Simulation summary

SOGGA run on Ba2Zn4AlSn3 (C222) finished: DOS within ~0.4 eV of EF = 0.299 states/eV per atom
PBEsol run on PtV2Te6, neutral Te-site vacancy (v_{Te}) (next to 1 Pt and 2 V) in a sheet, simulation box of 27 atoms finished: DOS within ~0.4 eV of EF = 0.619 states/eV per atom, spin polarization around the Fermi energy = -6.21 %, maximum site-projected spin moment = 0.743 μB
r²SCAN+rVV10 run on L12-ordered Au3Cu, W-on-Au substitution (W_{Au}), 1 in every 24 substituted finished: DOS within ~0.4 eV of EF = 0.398 states/eV per atom
PBEsol run on MnPd5As (P4/mmm), neutral interstitial Mn (Mn_{i}), simulation box of 28 atoms finished: DOS within ~0.4 eV of EF = 0.316 states/eV per atom, spin polarization around the Fermi energy = 28.95 %, total spin moment per cell = 23.12 μB, maximum site-projected spin moment = 4.083 μB
HSE12s run on Ba2Au2SnAs (P-6m2), Zn substituting for As, 1 in 4 finished: DOS within ~0.4 eV of EF = 0.378 states/eV per atom
HSE06 run on Zr7TiN8 (P4/mmm), neutral N-site vacancy (V_{N}) (site 3 of 4), simulation box of 32 atoms finished: DOS within ~0.4 eV of EF = 0.319 states/eV per atom
PBEsol run on Mn5B3 (Fmmm), neutral B-site vacancy (V_{B}) (9-fold site), simulation box of 32 atoms (remark: doubtful: it relaxed to a cell whose proportions differ from the given one's by over 8%) finished: DOS within ~0.4 eV of EF = 0.926 states/eV per atom, spin polarization around the Fermi energy = 37.70 %, total spin moment per cell = 24.16 μB, maximum site-projected spin moment = 1.354 μB
SOGGA11 run on V12CuGe3 (Pmmm), neutral vanadium-site vacancy (v_{V}) (site 5 of 5), simulation box of 32 atoms finished: DOS within ~0.4 eV of EF = 1.232 states/eV per atom